Calculated properties

Within PBEsol, ScHf₂As in Cmcm, #63 is found to have a near-Fermi-level density of states (DOS, window half-width ≈ 0.2 eV) of 0.892 states/eV per atom, a Hill shear modulus of 57.11 GPa, an E_VRH of 146.5 GPa, a ν (Hill average) of 0.283, a longitudinal wave speed c_L in a polycrystal of 4.353 km s⁻¹ and a polycrystalline shear wave velocity of 2.395 km s⁻¹.